Computed values

DFT-r2SCAN gives cubic CoTiF<sub>6</sub> (Fm-3m, No. 225) (-4.5% biaxial strain in (001), no Poisson relaxation) (remark: not the ground state; doubtful: the cells may be in different spin or electronic states, so their differences needn't come from the stated change) an energy relative to the unstrained structure of 15.15 meV/atom.